DFT results

| crystal | system | theory | remark | result |
|---|---|---|---|---|
| amorphous InGaZnO$_{4}$ (a-InGaZnO$_{4}$) | O atom (bonded to 2 In and 1 Ga; 3.32 Å from the defect) at interstitial H (charge +1; as a hydroxyl; nearest metals In at 2.4 Å, In at 2.6 Å, Ga at 2.9 Å, In at 3.0 Å and Ga at 3.1 Å) | DFT (r2SCAN) | not checked against measurements; a learned potential made the glass; without the cell's charged background, about 0.2 eV higher per unit of positive charge; with the core hole its sign may differ | initial-state O 1s core-level binding energy shift relative to the O average in the defect-free film -0.29 eV; initial-state O 1s core-level binding energy shift relative to the same atom in the defect-free structure 0.04 eV |
| the aqueous cleavage of the Si-O bond of Si(OH)2F-OSiH3 (a cluster model of SiO2) by H2PO4⁻ | 3 further explicit waters, etchant at 1 mol/L, associative path | LC-ωPBE-D3(BJ)/SMD//B3LYP-D4 | this method missed its lab check | ΔG$_{RC}$ relative to isolated reactants (T = 25 °C) 2.9 kJ/mol; relative Gibbs energy of TS1 (Si-O formation, 25 °C, separated reactants taken as zero) 15.5 kJ/mol; relative Gibbs energy of intermediate 1 (adduct, 25 °C, separated reactants = 0) 3.5 kJ/mol; free energy of intermediate 2 (an adduct) with respect to the isolated reactants at 25 °C 41.2 kJ/mol; ΔG‡ for Si-O bond cleavage via TS3 measured from the separated reactants at 25 °C 46.3 kJ/mol; Gibbs free energy of the product complex relative to the separated reactants at 25 °C 12.8 kJ/mol |